orthorhombic Sr2Sn(100)/cubic SiGe(110) was studied in r2SCAN+rVV10 with HSE06 band edges, where its valence offset (film less substrate) equals -0.0202 eV and its conduction offset (film less substrate) equals -0.501 eV.
Within r2SCAN+rVV10 with HSE06 band edges, monolayer α-In2Se3 (octahedral In down) on HfN(100) (remark: the sheet didn't stay whole; this method failed a lab check: a barrier's change between two contacts, against spectra) is found to have an electron barrier of -0.562 eV and a hole barrier of 2.10 eV.